First-principles data

compound	symmetry	case	method	remark	result
deprotonation of [Ga(C<sub>2</sub>H<sub>7</sub>O<sub>7</sub>P<sub>2</sub>)(H<sub>2</sub>O)<sub>4</sub>]²⁺ in water to give [Ga(C<sub>2</sub>H<sub>6</sub>O<sub>7</sub>P<sub>2</sub>)(H<sub>2</sub>O)<sub>4</sub>]⁺ and H⁺	-	ligand, in any protonation state: 1-hydroxyethane-1,1-diphosphonate	LC-ωPBE-D3(BJ)/SMD//B3LYP-D4 with no outer waters and a literature proton hydration energy	the same calculation in ωB97M-V/SMD missed its lab check; the method's mean absolute error on like measurements is 4.1 log units	pKa value at 25 °C -5.1
otherwise H-covered Si(001)-2×1	-	reaction BCl3(g) → BCl2* + Cl* (dissociative adsorption) at neighbouring atoms of two dimers in one row (bare Si and bare Si), 2.36 nm² cell	ωB97M-V//r2SCAN+rVV10	not checked against measurements	ΔE<sub>rxn</sub> from the separated reactants to the product -2.95 eV
elementary step *RhCl3 + *Al → *RhCl2 + *AlCl on the Al–Rh-terminated (110) surface of RhAl	-	-	r2SCAN+rVV10//rev-vdW-DF2	the same calculation in rev-vdW-DF2 missed its lab check; a lower minimum lies just before the saddle; no saddle was found on the path; the top lies below the separated reactants or products	barrier along the proposed path, relative to the separately adsorbed reactants -0.41 eV
bare Mo(110)	-	reaction Ru(tmm)(CO)3 → Ru(tmm)(CO)2* + CO* (Ru(tmm)(CO)3 = tricarbonyl(trimethylenemethane)ruthenium) at a full inhibitor layer of pyridine (bound by pyridine → C5H4N* + ½ H2; 4.6 per nm²), 1.54 nm² cell	r2SCAN+rVV10	not checked against measurements; from a constrained structure, not a true saddle	energy of the transition state with respect to the separated reactants 2.70 eV; E<sub>a</sub> from the adsorbed state 3.20 eV; inhibitor-induced shift in transition-state energy (inhibited minus uninhibited surface, each at its best site) 8.05 eV
bare (0001) β-Si<sub>3</sub>N<sub>4</sub>	-	O atom (bonded to H and C; donating an H bond to O) of intact adsorbed acetylacetone (enol), coverage 0.67 per nm²	r2SCAN ΔSCF on r2SCAN+rVV10 geometries	its lab check passed, but had no case like this; the surface is metastable, as it has a lower form; at best metastable, as a reacted form is lower; less sure, as electrons probably drifted into a level that the hole pulls down	O 1s binding energy (referenced to the vacuum level of the adsorbate-free surface, calibrated to one measured line) 539.77 eV
InGaZnO4	P2/m	interstitial H, Ga and Zn ordered in rows, charge +1, C1 but nearly Cs symmetry, local vibrational mode: the 2nd highest of 3, a bend or wag of H across its bond to O	PBEsol at r2SCAN's lattice	-	wave number within the harmonic approximation 843 cm⁻¹
O vacancy near the interface of orthorhombic Hf<sub>0.5</sub>Zr<sub>0.5</sub>O<sub>2</sub>(100) on amorphous SiO<sub>2</sub>	-	3.3 Å into the amorphous SiO2 from interface 2, at a site bonded to 2 Si	HSE06 hybrid DFT	one site in one model; this method missed its lab check	effective correlation energy U (negative for negative-U behavior), charge state +1 -1.39 eV
the reaction CH3CH2C(O)CHCCC* → CH3CHC(O)CHCCC* + H* on Ir(211)	-	-	rev-vdW-DF2	this method missed its lab check	activation energy from the adsorbed reactant 0.65 eV